{"formula": "BrIrTe", "sg": "R3m", "xc": "rVV10", "hole mass (harmonic mean over directions) [m_e]": 1.090}